With transition-state theory on optB88-vdW//r2SCAN+rVV10, we obtain for the reaction [C7H5O2]* + MoCl5 → Cl* + [C7H5O2]MoCl4* at a full inhibitor layer of benzoic acid (bound by PhCOOH → C7H5O2* + ½ H2; 2.0 per nm²) on bare Mo(110) (1.54 nm² cell, gas at 10 Pa) (remark: not checked against measurements; a higher saddle may lie on the way; no saddle was found; the products lie above the transition state; with estimated vibrations) a log10 of the forward rate per site in s⁻¹, ignoring the reverse reaction (400 °C) of 4.1.
With transition-state theory on ωB97M-V//r2SCAN+rVV10, we obtain for tetrakis(dimethylamido)hafnium adsorbed on a full inhibitor layer of aniline (bound by aniline → C6H6N* + H*; 1.7 per nm²) on pristine amorphous HfO2 (1.19 nm² of surface per supercell) (remark: not checked against measurements; one patch of a glass that a learned potential made; with estimated vibrations) a Arrhenius activation energy of molecular desorption (250 °C) of 1.85 eV, a log10 of the rate constant of molecular desorption in s⁻¹ (150 °C) of 0.9, a log10 of the rate constant of molecular desorption in s⁻¹ (250 °C) of 5.1 and a log10 of the rate constant of molecular desorption in s⁻¹ (350 °C) of 8.0.
With optB88-vdW//r2SCAN+rVV10, we obtain for the reaction Ru(tmm)(CO)3 → Ru(tmm)(CO)2* + CO (Ru(tmm)(CO)3 = tricarbonyl(trimethylenemethane)ruthenium) at a full inhibitor layer of (dimethylamino)trimethylsilane (bound by SiMe3(NMe2) → SiC3H9* + C2H6N*; 0.7 per nm²) on SiO2 (amorphous, dried, strained exposed Si, 1.4 free OH/nm²) (1.45 nm² of surface per supercell) (remark: not checked against measurements; one patch of a glass that a learned potential made; the slab has a lower form) a transition-state energy (relative to the separated reactants) of 0.56 eV, an activation barrier (from the adsorbed state) of 1.50 eV, a shift of the transition-state energy by the inhibitor (inhibited less uninhibited surface, each at its best site) of -0.42 eV, a reaction energy (from the separated reactants to the adsorbed products) of 0.35 eV and a reaction energy (from the separated reactants to the separated products) of 0.62 eV.
Calculations on the reaction [C6H6N]* + HfCp2Cl2 → Cl* + [C6H6N]Hf(C5H5)2Cl* (HfCp2Cl2 = dichlorobis(cyclopentadienyl)hafnium) at a full inhibitor layer of aniline (bound by aniline → C6H6N* + ½ H2; 2.7 per nm²) on clean tungsten (110) surface (1.48 nm² of surface per supercell) with optB88-vdW//r2SCAN+rVV10 (remark: not checked against measurements; an unconfirmed saddle) yield a transition-state energy (relative to the separated reactants) of 0.33 eV and an activation barrier (from the adsorbed state) of 1.35 eV.
With transition-state theory on optB88-vdW//r2SCAN+rVV10, we obtain for the reaction Ru(tmm)(CO)3 → Ru(tmm)(CO)2* + CO* (Ru(tmm)(CO)3 = tricarbonyl(trimethylenemethane)ruthenium) at a full inhibitor layer of butyltrihydroxysilane (bound by Si(nBu)(OH)3 → SiC4H11O3* + ½ H2; 5.1 per nm²), less one molecule per cell, on clean ruthenium (0001) surface (supercell area 1.57 nm², p_gas = 10 Pa) (remark: not checked against measurements; from a constrained structure, not a true saddle; the reference layer relaxed to a lower form; the top may be a constrained point on the way into the layer; with estimated vibrations) a log10 of the rate constant of the reaction from the adsorbed state in s⁻¹ (250 °C) of -1.4.
Calculations on the reaction LaCp3 → C15H14La* + H* (by C-H scission, with the H going to the surface's N; LaCp3 = tris(cyclopentadienyl)lanthanum) on clean TiN(100) (1.16 nm² of surface per supercell) with r2SCAN+rVV10 yield a H-N distance at the transition state (a bond that the reaction forms) of 1.21 Å, a C-H distance at the transition state (a bond that the reaction breaks) of 1.48 Å and a lower bound on the transition state's imaginary frequency of 914 cm-1.
Calculations on the reaction Ru(EtCp)2 → Ru(EtCp)* + EtCp* (Ru(EtCp)2 = bis(ethylcyclopentadienyl)ruthenium) at a full inhibitor layer of butanethiol (bound by BuSH → C4H9S* + ½ H2; 7.0 per nm²) on bare Rh(111) (0.99 nm² cell, gas at 10 Pa) with transition-state theory on rev-vdW-DF2//r2SCAN+rVV10 (remark: not checked against measurements; a surface atom is drawn up, over an unknown barrier; from a constrained structure, not a true saddle; its electronic state is in doubt; r2SCAN+rVV10's magnetism here may be an artefact; the top may be a constrained point on the way into the layer; with estimated vibrations) yield a Arrhenius activation energy of the reaction from the adsorbed state (250 °C) of 5.03 eV, a log10 of the rate constant of the reaction from the adsorbed state in s⁻¹ (250 °C) of -35.4 and a log10 of the reaction probability per collision (250 °C) of -49.6.
With transition-state theory on r2SCAN+rVV10, we obtain for the reaction [C6H5FN]* + MoCl5 → Cl* + [C6H5FN]MoCl4 at a full inhibitor layer of FC6H4NH2 (bound by FC6H4NH2 + OH* → C6H5NF* + H2O; 3.6 per nm²) on amorphous Al2O3 with 7.2×10¹⁴ OH/cm² (supercell area 1.11 nm², p_gas = 10 Pa) (remark: not checked against measurements; from a constrained structure, not a true saddle; one patch of a glass that a learned potential made; the constraint may raise the top; the slab has a lower form; with estimated vibrations) a log10 of the reaction probability per collision (400 °C) of -10.7.
Calculations on MoO2Cl2 adsorbed on a full inhibitor layer of bis(dimethylamino)dimethylsilane (bound by SiMe2(NMe2)2 → SiC4H12N* + C2H6N*; 1.3 per nm²) on distorted bare cubic TaN(100) surface (1.54 nm² of surface per supercell) with optB88-vdW//r2SCAN+rVV10 (remark: not checked against measurements; includes a rearrangement of the surface; its electronic state is in doubt; the ideal slab's distortion is peculiar to this cell) yield a molecular adsorption energy (negative if bound) of -4.81 eV.
Calculations on the reaction N-H* + MoO2Cl2 → N-MoO2Cl* + HCl on Si(100)-(2×1), with one NH2 and one H on each dimer, and every NH2 on the same side of the row (1.18 nm² cell, gas at 10 Pa) with transition-state theory on HSE06-D3(BJ)//r2SCAN+rVV10 (remark: not checked against measurements; the adsorbed by-product has given its proton to another atom) yield a Arrhenius activation energy of desorption of the gaseous product (250 °C) of 0.80 eV and a log10 of the rate constant of desorption of the gaseous product in s⁻¹ (250 °C) of 8.8.
With transition-state theory on optB88-vdW//r2SCAN+rVV10, we obtain for the reaction Ge-H* + MoCl5 → Ge-MoCl4* + HCl on Ge(100)-(2×1), with one H on each dimer atom (1.28 nm² cell, gas at 10 Pa) (remark: r2SCAN+rVV10 missed its lab check on sticking probabilities; an electron probably moves on adsorption) a log10 of the net rate per site in s⁻¹, ignoring competing reactions (150 °C) of 4.2, a log10 of the net rate per site in s⁻¹, ignoring competing reactions (250 °C) of 4.1, a log10 of the net rate per site in s⁻¹, ignoring competing reactions (350 °C) of 3.8 and a log10 of the net rate per site in s⁻¹, ignoring competing reactions (450 °C) of 3.5.
Calculations on the reaction Cl* + Si3H8 → SiH3* + SiH2(SiH3)Cl on chlorine-passivated Si0.5Ge0.5(100)-(2×1) surface with a single Cl on every dimer atom (1.22 nm² of surface per supercell) with HSE06-D3(BJ)//r2SCAN+rVV10 (remark: not checked against measurements; one random arrangement of the alloy) yield a reaction energy (from the separated reactants to the adsorbed products) of -0.92 eV, a reaction energy (from the separated reactants to the separated products) of -0.67 eV and a desorption energy of the gaseous product of 0.25 eV.